{"compound": "PtSi (platinum silicide)", "space_group": "P4/nmm", "method": "PET-OMAD-S (machine-learned potential)", "remark": "without LO-TO splitting", "highest-frequency Γ mode without LO–TO splitting [cm^-1]": 379}
{"compound": "Ga2SeS", "space_group": "R3m", "system": "+2% biaxial strain in the (0001) plane, other dimensions held", "method": "rev-vdW-DF2", "energy difference ΔE with respect to the unstrained lattice [meV atom⁻¹]": 6.314, "half-trace of the in-plane stress tensor (compression negative) [GPa]": 2.264}
{"compound": "Ru-Pt-Al compound RuPtAl2", "space_group": "Pmmm", "method": "MACE-MPA-0 (machine-learned potential)", "formation energy per atom [eV/atom]": -0.90}
{"compound": "Cu2CdTiS4 (copper cadmium titanium sulfide)", "space_group": "I-42m", "system": "uniaxial strain ∥ [100]: -1%", "method": "PET-OMat-S (machine-learned potential)", "V/N [Å3/atom]": 20.5}